DFT results

PBEsol+D3 predicts that C₂₁H₁₂OSe₂ in #13 has a hole effective mass (harmonic mean over directions) of 1.380 m₀.
DFT (LDA) gives bismuth niobate in #15 a hole effective mass (harmonic mean over directions) of 0.714 m₀.
HISS predicts that krypton in #225 (at a pressure of 2 GPa) (remark: doubtful) has a hole effective mass (harmonic mean over directions) of 1.388 m₀.
WC predicts that SrNiO3 in P63mc (-2.25% biaxial strain in the (11-20) plane, other dimensions held) (remark: doubtful) has a hole effective mass (harmonic mean over directions) of 3.219 m₀.
SCAN predicts that the potassium gallium tin sulfide KGaSnS₄ in #82 has a hole effective mass (harmonic mean over directions) of 1.246 m₀.
DFT (PBEsol) predicts that the calcium scandium oxide Ca₃Sc₂O₆ in #139 (constrained to the Ca₃Al₂O₆ lattice) has a hole effective mass (harmonic mean over directions) of 1.072 m₀.
MS-B86bl gives intermetallic LiLuNiPb in #216 ((001) plane strained biaxially by +0.5%) a hole effective mass (harmonic mean over directions) of 0.220 m₀, a strain energy Es of 0.208 meV per atom and an average of the two in-plane principal stresses (tension taken as positive) of 0.830 GPa.
DFT (PBEsol) predicts that ordered RbTa₀.₂₅Nb₀.₇₅N₂ in #81 has a hole effective mass (harmonic mean over directions) of 0.749 m₀ and a median optical transition energy E_med of 4.465 eV.
r²SCAN+rVV10 predicts that Cs₄Au₂PBi in #38 has a hole effective mass (harmonic mean over directions) of 1.002 m₀ and a median optical transition energy E_med of 3.374 eV.
WC predicts that the rubidium technetium oxide Rb₃TcO₄ in #121 (+1% axial strain in the [100] direction) (remark: doubtful) has a hole effective mass (harmonic mean over directions) of 5.958 m₀.
DFT (r2SCAN) gives Sn₂Pb₃Se₃Te₂ in #166 (remark: doubtful: the gap is so narrow that the bands may be inverted) a hole effective mass (harmonic mean over directions) of 0.089 m₀.
r²SCAN+D3(BJ) predicts that carbon disulfide in #136 (at a pressure of 6 GPa) (remark: doubtful) has a hole effective mass (harmonic mean over directions) of 0.585 m₀.
r²SCAN+D3(BJ) predicts that thortveitite-type indium germanate in #12 (remark: doubtful) has a hole effective mass (harmonic mean over directions) of 1.409 m₀.
DFT (LDA) predicts that CS14 in R-3m (at 3 GPa) has a hole effective mass (harmonic mean over directions) of 1.274 m₀.
HSE06+D3 gives carbon dioxide in #205 (at a pressure of 8 GPa) (remark: doubtful) a hole effective mass (harmonic mean over directions) of 2.924 m₀.
mTASK predicts that Cs₂SnCl₂At₂ in #139 has a hole effective mass (harmonic mean over directions) of 0.369 m₀.